Computed values

Formula, Space group, Case, Theory, Remark, Result
BN* dissociation to B* and N* on the Al/Co-terminated CoAl(110) surface, -, -, RPBE//rev-vdW-DF2, not checked against measurements, reaction energy for separately adsorbed reactants and products 0.32 eV
parallel bilayer of MoSe2 with its upper layer shifted 1/6 of the cell's long diagonal from AbA AbA stacking, -, "at -1% biaxial strain, sites lettered from the bottom, anions in capitals, AbA BcB is at 1/3", r²SCAN+rVV10, not checked against measurements, E − E(AbA BcB) 43.11 meV per unit cell; vdW gap d_vdW (atomic plane to atomic plane) 3.621 Å; ΔV (top vacuum − bottom vacuum) -7.4 mV
H_i in a-In-Ga-O (In:Ga = 1:1), -, 180-atom sample no. 2, DD-PBE0 + transition-state theory with r²SCAN prefactors, "a learned potential made the glass; the activation energy is too high, to judge by measurements", "E_a(D) of the defect (q = +1, 100–400 °C) 1.32 eV; log10 of the Arrhenius prefactor of the diffusivity in cm²/s for charge +1 between 100 and 400 °C -1.1"
HF2⁻-mediated Si–Sn bond scission in the SiGeSn model cluster SiF3-SnH3 in water, -, "3 further explicit waters, etchant at 1 mol/L, associative path", ωB97M-V/SMD//B3LYP-D4, this method missed its lab check, ΔE_elec of hydrogen-transfer TS4 relative to infinitely separated reactants -75.8 kJ/mol; ΔE_el(separated reactants → product complex) -202.5 kJ/mol
monoclinic HfO2, P2_1/c, "H_i–V_O pair, charge -2, spin 1/2, on the O site with 4 Hf at a mean 2.20 Å, about C1 symmetry, nucleus: O with 4 Hf at 2.11 to 2.27 Å, 2.27 Å from the atom with the most spin", DD-PBE0 on HSE06 geometries, "the sign means little, as η is near 1", quadrupolar coupling constant χ of oxygen-17 -0.47 MHz
low-density a-InGaZnO4 model with ρ = 4.75 g·cm⁻³, -, "Ga atom (bonded to 4 O at 1.83 to 1.86 Å), defect-free, quenched sample 7", LAK on r²SCAN geometries, such values missed their lab check; a learned potential made the glass, ⁷¹Ga QCC (C_Q) 9.4 MHz
decomposition of adsorbed Ti(CH3)(NH3)Cl3 to adsorbed Ti(CH3)Cl3 and adsorbed NH3 on N/Ti-terminated TiN(100), -, -, harmonic transition-state theory on optB88-vdW//rev-vdW-DF2, "the same calculation in rev-vdW-DF2 missed its lab check on barriers; a lower minimum than the products' lies just after the saddle; only an estimate, as no saddle converged", base-10 logarithm of the per-site reverse rate constant in s⁻¹ at 300 °C and unit coverages 8.1
α-cristobalite SiO2(101) surface with 4.9 single silanol groups per nm², -, "O atom (in C8H21HfO4; bonded to C and Hf; one of 3 alike) of reacted Hf(OEt)4 (turned into C8H21HfO4 (with H from the slab, on O)), coverage 0.61 per nm²", r²SCAN ΔSCF on r²SCAN+rVV10 geometries, not checked against measurements; other products may be lower, core-level O 1s binding-energy shift (relative to O bonded to C and Hf in gaseous Hf(OEt)4) -0.47 eV; initial-state part of the O 1s shift (relative to O bonded to C and Hf in gaseous Hf(OEt)4) 0.13 eV; final-state (screening) part of the O 1s shift (relative to O bonded to C and Hf in gaseous Hf(OEt)4) -0.60 eV